{"formula": "niobium dioxide fluoride", "sg": "Cc", "xc": "r²SCAN", "largest component of the Pockels tensor [pm/V]": 78.4, "largest EO figure of merit n³r [pm/V]": 853, "maximum electro-optic figure of merit n³r/ε (ε along the field) [pm/V]": 18.4}
{"formula": "Ba4SnTe5", "sg": "I4", "xc": "r2SCAN and r2SCAN+rVV10", "largest component of the Pockels tensor [pm/V]": 8.40, "largest EO figure of merit n³r [pm/V]": 135, "maximum electro-optic figure of merit n³r/ε (ε along the field) [pm/V]": 11.1}
{"formula": "CuKO", "sg": "I4/mmm", "xc": "r²SCAN", "largest component of the Pockels tensor [pm/V]": 0.00, "largest EO figure of merit n³r [pm/V]": 0.00, "maximum electro-optic figure of merit n³r/ε (ε along the field) [pm/V]": 0.00}
{"formula": "BaMo2O11Se2", "sg": "Cmc21", "xc": "r²SCAN", "largest component of the Pockels tensor [pm/V]": 12.0, "largest EO figure of merit n³r [pm/V]": 81.8, "maximum electro-optic figure of merit n³r/ε (ε along the field) [pm/V]": 7.38}
{"formula": "Ba3MgTaNbO9", "sg": "P3m1", "xc": "r²SCAN", "largest component of the Pockels tensor [pm/V]": 2.84, "largest EO figure of merit n³r [pm/V]": 25.9, "maximum electro-optic figure of merit n³r/ε (ε along the field) [pm/V]": 0.77}
{"formula": "ordered Cd0.125Zn0.875Se", "sg": "F-43m", "xc": "r²SCAN", "largest component of the Pockels tensor [pm/V]": 3.08, "largest EO figure of merit n³r [pm/V]": 50.3, "maximum electro-optic figure of merit n³r/ε (ε along the field) [pm/V]": 5.22, "optical index n": 2.539}
{"formula": "AlLaO6W", "sg": "P312", "xc": "r²SCAN", "largest component of the Pockels tensor [pm/V]": 6.08, "largest EO figure of merit n³r [pm/V]": 52.3, "maximum electro-optic figure of merit n³r/ε (ε along the field) [pm/V]": 2.20}
{"formula": "In2Te3", "sg": "I41md", "xc": "r2SCAN and r2SCAN+rVV10", "largest component of the Pockels tensor [pm/V]": 2.44, "largest EO figure of merit n³r [pm/V]": 37.9, "maximum electro-optic figure of merit n³r/ε (ε along the field) [pm/V]": 4.66}
{"formula": "O25Ta9V", "sg": "I-4", "xc": "r²SCAN", "largest component of the Pockels tensor [pm/V]": 0.66, "largest EO figure of merit n³r [pm/V]": 6.74, "maximum electro-optic figure of merit n³r/ε (ε along the field) [pm/V]": 0.19}
{"formula": "AgGaSSe", "sg": "I212121", "xc": "r²SCAN", "largest component of the Pockels tensor [pm/V]": 3.70, "largest EO figure of merit n³r [pm/V]": 67.7, "maximum electro-optic figure of merit n³r/ε (ε along the field) [pm/V]": 6.82}
{"formula": "BaMg3N4Ti", "sg": "Cm", "xc": "r²SCAN", "largest component of the Pockels tensor [pm/V]": 5.41, "largest EO figure of merit n³r [pm/V]": 74.8, "maximum electro-optic figure of merit n³r/ε (ε along the field) [pm/V]": 4.67}
{"formula": "Cu2MoSe4", "sg": "I-42m", "xc": "r2SCAN and r2SCAN+rVV10", "largest component of the Pockels tensor [pm/V]": 4.66, "largest EO figure of merit n³r [pm/V]": 106, "maximum electro-optic figure of merit n³r/ε (ε along the field) [pm/V]": 12.6}